1. Ti (space group No. 194), B hopping between interstitial positions, in the (001) plane, along the fastest axis: r2SCAN + harmonic transition-state theory (remark: this method missed its lab check on diffusivities) log₁₀ D (D in m²/s) at 100 °C -22.8, log₁₀ D (D in m²/s) at 400 °C -15.2, log₁₀ D (D in m²/s) at 800 °C -11.6, effective activation energy of diffusivity, −k_B d(ln D)/d(1/T), at 400 °C 1.27 eV, common logarithm of the diffusion frequency factor D₀ in m²/s at 400 °C -5.7
2. amorphous InGaZnO_x (In/Ga/Zn molar ratio 4/1/1), In atom (bonded to 4 O at 2.02 to 2.12 Å), pristine, quenched model 1: r2SCAN meta-GGA (remark: such values missed their lab check, which had only other elements; a learned potential made the glass) C_Q (e²qQ/h) of ¹¹⁵In 210 MHz, electric-field-gradient (EFG) asymmetry η 0.76